| Compound | Symmetry | Theory | Colour CIELAB (L*) | Colour CIELAB (a*) | Colour CIELAB (b*) | Colour CIELAB (C*) |
|---|---|---|---|---|---|---|
| tetragonal Sr4LaAg5 | P4/mmm | r²SCAN | 71 | -3 | -4 | 5 |
| orthorhombic Ba2Au5Ga5 | Amm2 | r²SCAN | 82 | -1 | 3 | 3 |
| monoclinic In3Bi2 | C2/c | r2SCAN+rVV10 | 86 | 1 | -1 | 2 |
| monoclinic Sc8P3S4 | C2/m | r²SCAN | 61 | 5 | 3 | 6 |
| tetragonal Y2PtGa8 | P4/mmm | r²SCAN | 83 | 1 | -2 | 2 |
| orthorhombic YZrCu4 | Pmmm | r²SCAN | 83 | 4 | 18 | 18 |
| monoclinic BaPt2GeBi | P2_1/m | r²SCAN | 77 | -6 | 12 | 13 |
| Hf6RuRh5 | Cmmm | r²SCAN | 67 | 11 | 4 | 12 |
| orthorhombic ScNi2B4 | Immm | r²SCAN | 76 | 0.00 | 6 | 6 |
| monoclinic LaZn3Si2 | C2/m | r²SCAN | 79 | 2 | 1 | 2 |
| Sc3RuIn3Si2 | P-62m | r²SCAN | 76 | -3 | -2 | 4 |
| monoclinic Mg4PtAg | C2/m | r²SCAN | 86 | 0.00 | 1 | 1 |